Simulation summary

Calculations on wurtzite indium arsenide (P6₃mc, #186) with GFN1-xTB (tight binding) yield a bulk modulus of 53 GPa. Measurements on InAs (cubic, F-43m) find a bulk modulus of 58 GPa.
Calculations on anatase hafnium oxide with SCAN (remark: doubtful: it includes the strain energy of another functional's geometry) yield a formation energy of -3.9 eV/atom. In experiments on HfO2 (phase not stated), the formation enthalpy is -3.938 eV/atom.
Calculations on ordered SnS₁.₇₅Te₀.₂₅ (R3m, #160) (+2% biaxial strain parallel to (0001), zero out-of-plane strain) with HSE06 hybrid DFT yield a calculated smallest direct gap of 1.059 eV.
Calculations on RuCuAl₄ (P4/mmm, #123) with SevenNet-l3i5 (machine-learned potential) yield a volume of 17 Å³/atom.